formula & space group & theory & energy of formation [eV per atom] \\
\hline
orthorhombic C2 Ge1 Zr4 & No. 63 & r2SCAN+rVV10 & -0.93 \\